H$_2$O$_4$Pb$_3$ (space group P-42$_1$c, no. 114) was studied in r2SCAN, where its energy separation between the highest and second-highest valence bands at the VBM k-point equals 0.00 eV.